Cs2KAg2F7 (I4/mmm) by DFT (r2SCAN) → E_f -2.2 eV atom⁻¹
Rb3Ho2TmTe6 (C2/m, No. 12) by r²SCAN+rVV10 → E_f -1.6 eV atom⁻¹
Sc10RuAl3 (P6_3/mmc, No. 194) by DFT (r2SCAN) → E_f -0.4 eV atom⁻¹
Y4AgTeSe2 (P2/m, No. 10) by r²SCAN+rVV10 → E_f -1.5 eV atom⁻¹
Y3PdZn8 (R3m) by DFT (r2SCAN) → E_f -0.4 eV atom⁻¹
Sc3Np(BO3)4 (R3, No. 146) by r²SCAN+U → E_f -3.3 eV atom⁻¹
Rb2CrI2Cl2 (Cmce, No. 64) by r²SCAN+U+rVV10 → E_f -1.6 eV atom⁻¹
Sr5SnGe2 (I4/mcm) by DFT (r2SCAN) → E_f -0.7 eV atom⁻¹
Hf2MnAg (P4/mmm, No. 123) by DFT (r2SCAN) → E_f 0.0 eV atom⁻¹
FeCu4Al5 (P4/mmm, No. 123) by DFT (r2SCAN) → E_f -0.2 eV atom⁻¹
TiNbNi (Ima2, No. 46) by DFT (r2SCAN) → E_f -0.2 eV atom⁻¹
Ni2Cu2Zn7 (Imm2, No. 44) by DFT (r2SCAN) → E_f -0.1 eV atom⁻¹
TiFe2Rh (F-43m) by DFT (r2SCAN) → E_f -0.3 eV atom⁻¹
CaLaPdGa (F-43m, No. 216) by DFT (r2SCAN) → E_f -0.6 eV atom⁻¹
Sr8Pt2Au (C2/m) by DFT (r2SCAN) → E_f -0.5 eV atom⁻¹
CsRb(SH)2 (Pm) by r²SCAN+rVV10 → E_f -0.9 eV atom⁻¹